Computed values

a-Hf0.5Zr0.5O2 on a-SiO2, O atom (bonded to 3 Zr at 2.06 to 2.13 Å; 3.1 Å from the defect's centre; 5.5 Å into the amorphous Hf0.5Zr0.5O2 from the interface) at interstitial H (charge -2; spin moment 1 μB; 4.5 Å into the amorphous Hf0.5Zr0.5O2 from the interface) in a stack by r2SCAN ΔSCF on HSE06 geometries (remark: atoms' shifts narrowly missed their lab check; one small model of the interface; the mean of any spin-split line; includes a wider rearrangement of the stack) => defect-induced shift in the O 1s binding energy of the same atom -0.10 eV
C (carbon) in Fd-3m, no. 227, O-Be pair (OC–BeC), charge -1, spin 1/2, about Cs symmetry, nucleus: Be with 1 O at 1.62 Å and 3 C at 1.64 to 1.65 Å, part of the defect, 2.75 Å from the atom with the most spin by DD-PBE0 on HSE06 geometries => isotropic hyperfine coupling constant for ⁹Be -0.21 MHz, ⁹Be dipolar HFC constant A_dip (A∥ = A_iso + 2A_dip) -0.52 MHz, ⁹Be quadrupole coupling constant 1.74 MHz, Voronoi spin population of the atom 0.002 electrons
β-gallium oxide, substitutional Sr on the Ga site (SrGa), charge 0, spin 1/2, on the Ga site with 6 O at a mean 2.00 Å, about C1 symmetry, nucleus: O with 3 Ga at 1.86 to 2.05 Å, 2.38 Å from the atom with the most spin by DD-PBE0 on HSE06 geometries (remark: a lower, rearranged state exists) => isotropic hyperfine parameter a for ¹⁷O -67.2 MHz, axial component of the ¹⁷O hyperfine tensor, (A∥ − A_iso)/2 -48.4 MHz, ¹⁷O CQ 2.96 MHz, Voronoi spin population of the atom 0.292 electrons
Si2H6 coadsorbed with acac on Mo(110) (acac preadsorbed at 2.3 nm⁻²), 1.75 nm² cell, acac: acetylacetonate by rev-vdW-DF2 (remark: it may split as it lands; the layer has a lower arrangement that the search missed) => net Bader charge of the adsorbate -0.69 e, adsorption-induced work function change -0.06 eV, maximum harmonic vibrational wavenumber of the adsorbate 2142 cm^-1